| compound | symmetry | method | result | experiment |
|---|---|---|---|---|
| Y$_2$PtGe | No. 38 | r²SCAN | mass per unit volume 8.16 g/cm³; energy relative to competing phases 15 meV per atom; E$_{coh}$ per atom 5.63 eV/atom; density of states at the Fermi energy 0.41 per eV per atom | - |
| AgTi3Se6 | R-3 | r²SCAN | mass per unit volume 5.40 g/cm³; energy relative to competing phases 21 meV per atom; E$_{coh}$ per atom 4.36 eV/atom; density of states at the Fermi energy 0.45 per eV per atom | - |
| PdPtSi$_2$ | No. 11 | r²SCAN | mass per unit volume 9.94 g/cm³; energy relative to competing phases -8 meV per atom; E$_{coh}$ per atom 5.39 eV/atom; density of states at the Fermi energy 0.24 per eV per atom | - |
| NbO2 | P21/c | r²SCAN+rVV10 | mass per unit volume 5.94 g/cm³; energy relative to competing phases -40 meV per atom; E$_{coh}$ per atom 7.00 eV/atom | NbO2 (I41/a): density = 5.9 g/cm³ (single crystal, 293 K); NbO2 (tetragonal, I41/a): cohesive energy = 6.9272 eV per atom (0 K) |
| CuAl3As2Se2 | P-4m2 | r²SCAN | mass per unit volume 4.22 g/cm³; energy relative to competing phases 10 meV per atom; E$_{coh}$ per atom 3.86 eV/atom | - |
| Zn$_2$As$_2$O$_7$ | No. 12 | r²SCAN | mass per unit volume 4.99 g/cm³; energy relative to competing phases 10 meV per atom; E$_{coh}$ per atom 4.07 eV/atom | - |
| Ti$_4$AgIn | No. 65 | r²SCAN | mass per unit volume 6.45 g/cm³; energy relative to competing phases 8 meV per atom; E$_{coh}$ per atom 4.14 eV/atom; density of states at the Fermi energy 0.58 per eV per atom | - |
| In4SbAs3 | P-43m | r²SCAN+rVV10 | mass per unit volume 5.63 g/cm³; energy relative to competing phases 18 meV per atom; E$_{coh}$ per atom 3.12 eV/atom | - |
| Er3Ag2Ga9 | Immm | r²SCAN | mass per unit volume 8.62 g/cm³; energy relative to competing phases 15 meV per atom; density of states at the Fermi energy 0.40 per eV per atom | - |
| BaCuScTe3 | Cmcm | r²SCAN | mass per unit volume 5.88 g/cm³; energy relative to competing phases -23 meV per atom; E$_{coh}$ per atom 4.16 eV/atom | - |
| LiCa$_3$Te$_4$ | No. 221 | r²SCAN+rVV10 | mass per unit volume 4.28 g/cm³; energy relative to competing phases 125 meV per atom; E$_{coh}$ per atom 3.83 eV/atom; density of states at the Fermi energy 0.53 per eV per atom | - |
| Ti$_3$GeO$_8$ | No. 21 | r²SCAN | mass per unit volume 4.25 g/cm³; energy relative to competing phases 29 meV per atom; E$_{coh}$ per atom 6.29 eV/atom | - |
| ZnCrF$_5$ | No. 15 | r²SCAN+U | mass per unit volume 4.19 g/cm³; energy relative to competing phases 58 meV per atom | - |
| BaAu$_3$Ga$_4$ | No. 123 | r²SCAN | mass per unit volume 9.70 g/cm³; energy relative to competing phases -4 meV per atom; E$_{coh}$ per atom 3.44 eV/atom; density of states at the Fermi energy 0.37 per eV per atom | - |
| MgGeP2 | I-42d | r²SCAN | mass per unit volume 2.99 g/cm³; energy relative to competing phases 4 meV per atom; E$_{coh}$ per atom 3.49 eV/atom | MgGeP2 (sphalerite, F-43m): density = 2.92 g/cm³ (298 K, X-ray) |
| Ti$_2$InN MAX phase | - | r²SCAN | mass per unit volume 6.52 g/cm³; energy relative to competing phases -39 meV per atom; E$_{coh}$ per atom 5.35 eV/atom; density of states at the Fermi energy 0.54 per eV per atom | density = 6.54 g/cm³ (theoretical density from lattice parameters) |
| K2SnO3 | Pnma | r²SCAN | mass per unit volume 3.88 g/cm³; energy relative to competing phases -22 meV per atom; E$_{coh}$ per atom 4.03 eV/atom | density = 3.83 g/cm³ (X-ray density, X-ray diffraction) |
| LiMg$_3$Ga | No. 63 | r²SCAN | mass per unit volume 2.60 g/cm³; energy relative to competing phases 16 meV per atom; E$_{coh}$ per atom 2.06 eV/atom; density of states at the Fermi energy 0.25 per eV per atom | - |
| NbSe$_5$ | No. 63 | vdW-DF3-opt2 | mass per unit volume 5.50 g/cm³; energy relative to competing phases 49 meV per atom; density of states at the Fermi energy 0.28 per eV per atom | - |
| Ca$_3$PbSe$_4$ | No. 47 | r²SCAN+rVV10 | mass per unit volume 4.99 g/cm³; energy relative to competing phases 16 meV per atom; E$_{coh}$ per atom 4.47 eV/atom | - |
| LiBeP | No. 129 | r²SCAN | mass per unit volume 1.99 g/cm³; energy relative to competing phases -127 meV per atom; E$_{coh}$ per atom 3.59 eV/atom | density = 1.98 g/cm³ (anti-PbFCl type) |
| Zr$_3$GaC$_4$ | No. 221 | r²SCAN | mass per unit volume 6.40 g/cm³; energy relative to competing phases 456 meV per atom; E$_{coh}$ per atom 6.60 eV/atom; density of states at the Fermi energy 0.32 per eV per atom | - |
| Bi$_3$Sb | No. 160 | r²SCAN+rVV10 | mass per unit volume 9.06 g/cm³; energy relative to competing phases 9 meV per atom; E$_{coh}$ per atom 2.61 eV/atom; density of states at the Fermi energy 0.06 per eV per atom | - |
| Zn$_2$SnSiN$_4$ | No. 31 | r²SCAN | mass per unit volume 5.89 g/cm³; energy relative to competing phases 21 meV per atom; E$_{coh}$ per atom 4.24 eV/atom | - |
| MoSi2-type Ti$_2$Zn | - | r²SCAN | mass per unit volume 5.55 g/cm³; energy relative to competing phases -5 meV per atom; E$_{coh}$ per atom 3.79 eV/atom; density of states at the Fermi energy 0.90 per eV per atom | - |
| RuSi$_4$P$_4$ | No. 1 | r²SCAN | mass per unit volume 3.70 g/cm³; energy relative to competing phases -75 meV per atom; E$_{coh}$ per atom 4.69 eV/atom | - |
| KAu3Cd4 | P4/mmm | r²SCAN | mass per unit volume 9.18 g/cm³; energy relative to competing phases 20 meV per atom; E$_{coh}$ per atom 2.17 eV/atom; density of states at the Fermi energy 0.36 per eV per atom | - |
| NaNb$_3$Te$_4$O$_{16}$ | No. 11 | r²SCAN | mass per unit volume 5.19 g/cm³; energy relative to competing phases -9 meV per atom; E$_{coh}$ per atom 5.08 eV/atom | - |
| SrLa$_5$Bi$_6$ | No. 12 | r²SCAN+rVV10 | mass per unit volume 7.67 g/cm³; energy relative to competing phases 32 meV per atom; E$_{coh}$ per atom 4.42 eV/atom; density of states at the Fermi energy 0.39 per eV per atom | - |
| MgMo$_2$O$_7$ | No. 205 | r²SCAN+U | mass per unit volume 3.05 g/cm³; energy relative to competing phases 19 meV per atom | - |
| MoNi$_3$ | No. 59 | r²SCAN | mass per unit volume 9.79 g/cm³; energy relative to competing phases -15 meV per atom; E$_{coh}$ per atom 4.95 eV/atom; density of states at the Fermi energy 0.75 per eV per atom | - |
| Ca3SbBO3 | P63/mmc | r²SCAN | mass per unit volume 3.43 g/cm³; energy relative to competing phases -42 meV per atom; E$_{coh}$ per atom 5.54 eV/atom | - |